DFT results

Calculations on the (211) surface of AgTe3 [Im-3m] (ending in AgTe over 2 Te and, on the other side, ending in 2 Te over AgTe) with r2SCAN+rVV10 yield an average surface energy of 0.41 J m-2 and an isotropic part of the mean tensile surface stress of 0.3 N/m.
Calculations on the InNbTaC (101̄0) surface [P6̄m2] (outermost layer In (out of Ta₂In), subsurface 2 Nb (out of Nb₂In) and 2 C and, on the other side, outermost layer In (out of Nb₂In), subsurface 2 Ta (out of Ta₂In) and 2 C) with r2SCAN meta-GGA yield an average surface energy of 1.88 J m-2 and an isotropic part of the mean tensile surface stress of 2.1 N/m.
Calculations on the Au₅Sr (101̄0) surface [P6/mmm] (outermost layer half a plane of Au, subsurface 2 Au and, on the other side, outermost layer half a plane of Au, subsurface SrAu) with r2SCAN meta-GGA yield an average surface energy of 0.87 J m-2 and an isotropic part of the mean tensile surface stress of 1.3 N/m.
With r2SCAN meta-GGA, we obtain for the NiSi₃P₂ (111̄) surface [P1] (outermost layer 0.5 Si (out of 2 Si), subsurface 2 P and, on the other side, outermost layer 1.5 Si (out of 2 Si), subsurface Si) an average surface energy of 1.26 J m-2 and an isotropic part of the mean tensile surface stress of 1.3 N/m.
With r2SCAN meta-GGA, we obtain for the (001) surface of SrHfO3 [Cmcm] (ending in Sr2O2 over O and, on the other side, ending in O over Hf2O2) an average surface energy of 1.29 J m-2, an E_SS − E_V (filled surface states) of 0.76 eV and an isotropic part of the mean tensile surface stress of 1.2 N/m.
With r2SCAN meta-GGA, we obtain for the (111) surface of B2 YZn [Pm-3m] (ending in Zn over Y and, on the other side, ending in Y over Zn) an average surface energy of 1.31 J m-2 and an isotropic part of the mean tensile surface stress of 1.0 N/m.
With r2SCAN meta-GGA, we obtain for the full-Heusler CrRu₂Ge (111) surface (outermost layer half a plane of Ru, subsurface Ge and, on the other side, outermost layer half a plane of Ru, subsurface Cr) an average surface energy of 2.86 J m-2 and an isotropic part of the mean tensile surface stress of 1.4 N/m.
With r2SCAN meta-GGA, we obtain for the (100) surface of GdCu [Pm-3m] (ending in Gd over Cu and, on the other side, ending in Cu over Gd) an average surface energy of 1.45 J m-2 and an isotropic part of the mean tensile surface stress of 0.5 N/m.
Calculations on the AlAu₂Y₃ (001) surface [P4/mmm] (outermost layer Y, subsurface Al and, on the other side, outermost layer Au, subsurface Y) with r2SCAN meta-GGA yield an average surface energy of 1.41 J m-2 and an isotropic part of the mean tensile surface stress of 0.8 N/m.
With r2SCAN+rVV10, we obtain for the (010) surface of Ba3O [Cmme] (ending in Ba over O and, on the other side, ending in Ba over Ba and O) an average surface energy of 0.29 J m-2 and an isotropic part of the mean tensile surface stress of 0.2 N/m.
Calculations on the (110) surface of YBi(AsO4)2 [I-4m2] (ending in 2 O over YAs and, on the other side, ending in 2 O over BiAs) with r2SCAN meta-GGA yield an average surface energy of 0.83 J m-2 and an isotropic part of the mean tensile surface stress of 1.6 N/m.
With r2SCAN meta-GGA, we obtain for the In₄NiCa (010) surface [Cmcm] (outermost layer 2 In, subsurface In and, on the other side, outermost layer In, subsurface Ca) an average surface energy of 0.86 J m-2 and an isotropic part of the mean tensile surface stress of 0.6 N/m.